DFT results

Calculations on atomic N adsorbed on TiN(111), with a full layer of NH in the places of the next N (coverage 1.08 per nm²) with rev-vdW-DF2 (remark: an idealized termination; a bond of the surface opens) yield a shortest bond from adsorbate N to surface Ti of 2.00 Å.